DFT results

r²SCAN on r²SCAN+rVV10 geometries predicts that a surface Ti atom (bonded to 8 Si, and to Cl and Mo of the adsorbate; level with the adsorbate-free surface's top heavy atom; one of 2 alike) beside reacted MoCl5 (split into Cl3Mo (on Si and Ti) and 2 × Cl (on Ti)) on bare C54-TiSi2(001) (coverage 0.64 per nm²) (remark: the thin slab distorts; the surface is metastable, as it has a lower form; may be in another magnetic state; other products may be lower) has a ground-state q<sub>Bader</sub>(Ti) of 1.36 e and a ground-state spin moment on the titanium atom of -0.07 μB.